Simulation summary

Task: estimate the r2SCAN molecular dynamics result for the recoil ejection of WH from the surface of initially bare W(110), then modified (added H: 28.3 per nm²) (kick along the outward normal to the group WH as a whole, which has 10 W-W and 4 W-H bonds to the surface and whose W lies 1.73 Å below the highest atom, 0.85 nm² cell at 0 K, one trajectory after a recoil of 11.28 eV, the departing fragment being the kicked atoms with any ligands that hung on them, less any that have broken away).
Answer: kinetic energy of the departing fragment along the surface normal at t = 16.19 fs 9.94 eV, kinetic energy of the departing fragment along the surface normal at t = 31.8 fs 8.15 eV, kinetic energy of the departing fragment along the surface normal at t = 50.73 fs 6.06 eV, kinetic energy of the departing fragment along the surface normal at t = 71.3 fs 4.40 eV, kinetic energy of the departing fragment along the surface normal at t = 96.99 fs 2.88 eV and kinetic energy of the departing fragment along the surface normal at t = 130.39 fs 1.50 eV

Q: What does r2SCAN molecular dynamics give for the recoil ejection of Si from the surface of reconstructed variant of OH-bearing amorphous SiO₂ (kick along the outward normal to the Si atom and not to its ligands, which has 4 Si-O bonds to the surface or its ligands and lies 2.57 Å below the highest atom, 1.45 nm² cell at 0 K, one trajectory after a recoil of 29.8 eV, the departing fragment being the kicked atoms with any ligands that hung on them, less any that have broken away) (remark: a learned potential made the glass)?
A: The kinetic energy of the departing fragment along the surface normal at t = 5.92 fs is 15.80 eV, the kinetic energy of the departing fragment along the surface normal at t = 12.6 fs is 13.61 eV, the kinetic energy of the departing fragment along the surface normal at t = 19.4 fs is 10.97 eV, the kinetic energy of the departing fragment along the surface normal at t = 27.54 fs is 8.73 eV, the kinetic energy of the departing fragment along the surface normal at t = 35.98 fs is 7.17 eV and the kinetic energy of the departing fragment along the surface normal at t = 45.77 fs is 6.06 eV.

Task: estimate the r2SCAN molecular dynamics result for the recoil ejection of AlF from the surface of reconstructed variant of F-bearing amorphous Al₂O₃ (kick along the outward normal to the group AlF as a whole with ligands that it shared with its neighbours, which has 4 Al-O, 1 Al-F and 1 F-Al bonds to the surface and whose Al lies 2.99 Å below the highest atom, 1.11 nm² cell at 0 K, one trajectory after a recoil of 21.05 eV, the departing fragment being the kicked atoms with any ligands that hung on them, less any that have broken away) (remark: a learned potential made the glass).
Answer: kinetic energy of the departing fragment along the surface normal at t = 55.93 fs 2.52 eV, kinetic energy of the departing fragment along the surface normal at t = 77.75 fs 0.94 eV, kinetic energy of the departing fragment along the surface normal at t = 95.45 fs 2.00 eV and kinetic energy of the departing fragment along the surface normal at t = 113.92 fs 1.52 eV

Task: estimate the r2SCAN molecular dynamics result for the recoil ejection of ZrF from the surface of fluorinated monoclinic ZrO2(001), with 7.5 bridging F per nm² (kick along the outward normal to the group ZrF as a whole with ligands that it shared with its neighbours, which has 4 Zr-O, 1 Zr-F and 1 F-Zr bonds to the surface and whose Zr lies 1.14 Å below the highest atom, 1.07 nm² cell at 0 K, one trajectory after a recoil of 12.28 eV, the departing fragment being the kicked atoms with any ligands that hung on them, less any that have broken away) (remark: may be off, as the trajectory didn't conserve energy well).
Answer: kinetic energy of the departing fragment along the surface normal at t = 13.1 fs 9.82 eV, kinetic energy of the departing fragment along the surface normal at t = 24.33 fs 7.57 eV, kinetic energy of the departing fragment along the surface normal at t = 39.8 fs 5.42 eV, kinetic energy of the departing fragment along the surface normal at t = 56.89 fs 3.79 eV, kinetic energy of the departing fragment along the surface normal at t = 79.88 fs 1.71 eV and kinetic energy of the departing fragment along the surface normal at t = 111.5 fs 1.41 eV

Q: What does r2SCAN molecular dynamics give for the recoil ejection of Hf from the surface of m-HfO₂(1̄11) surface, modified from bare by replacing O with 2 Cl (3.1 nm⁻²) (kick along the outward normal to the Hf atom, which has 4 Hf-O and 2 Hf-Cl bonds to the surface and lies 2.33 Å below the highest atom, 1.31 nm² cell at 0 K, one trajectory after a recoil of 21.91 eV, the departing fragment being the kicked atoms with any ligands that hung on them, less any that have broken away) (remark: may be off, as the trajectory didn't conserve energy well)?
A: The kinetic energy of the departing fragment along the surface normal at t = 10.52 fs is 19.88 eV, the kinetic energy of the departing fragment along the surface normal at t = 22.73 fs is 15.65 eV, the kinetic energy of the departing fragment along the surface normal at t = 36.5 fs is 12.04 eV, the kinetic energy of the departing fragment along the surface normal at t = 49.27 fs is 9.34 eV, the kinetic energy of the departing fragment along the surface normal at t = 67.8 fs is 6.07 eV and the kinetic energy of the departing fragment along the surface normal at t = 89.2 fs is 3.24 eV.